DFT results

According to HSE06, orthorhombic Cd3CaO2S2 (space group Pmm2) has a mean nearest-neighbour (NN) separation for cadmium of 2.224 Å.
According to PBEsol, monoclinic CdZn3Ba4O4S4 (space group Cm) has a mean nearest-neighbour (NN) separation for cadmium of 2.123 Å and a mean nearest-neighbour (NN) separation for zinc of 1.886 Å.